Calculated properties

Compound; Space group; System; Theory; Remark; V/N [Å³/atom]
Ca₄S₃; R-3m, #166; -; r2SCAN meta-GGA; -; 26.1
Ir₃CuAl₄; Pmmm, #47; -; GGA-PBEsol; -; 13.3
Rh₄CuAl₃; Pmmm, #47; -; GGA-PBEsol; -; 13.0
Hf₄AuIn₃; I4/mmm, #139; -; GGA-PBEsol; -; 20.1
AgTeS₂; Pmn2₁, #31; at 1 GPa; MACE-MPA-0 (machine-learned potential); doubtful: it relaxed to a cell whose proportions differ from the given one's by over 8%; 25.5
La₂FeRhGe₄; Amm2, #38; +1.5% biaxial strain in the (010) plane; r2SCAN meta-GGA; -; 20.3
ordered LuTa₀.₅Nb₀.₅O₄; P-1, #2; -; GGA-PBEsol; -; 11.7
NiPtCu12; P-1; -; EAM (force field); -; 11.7